Simulation summary

| Compound | Symmetry | System | Functional | Lattice constant a [Å] | Lattice constant c [Å] | Mean distance from the doped site to its 4 nearest neighbours [Å] | Change in volume per atom [%] |
|---|---|---|---|---|---|---|---|
| ordered ZnS0.5Te0.5 | R3m | substitutional P on the S site (site 1 of 2), 1 in 8 | DFT-r2SCAN | 4.042 | 40.37 | 2.313 | -0.554 |
| stannite SnCdCu2Te4 | - | substitutional P on the Cu site, 1 in 8 | DFT-PBEsol | 6.167 | 12.42 | 2.741 | 0.232 |